Simulation summary

Task: estimate the PBEsol result for NaP3O8 (C2/m).
Answer: direction-averaged hole mass mh (harmonic mean) 1.628 m_0 and 50th-percentile optical transition energy 12.29 eV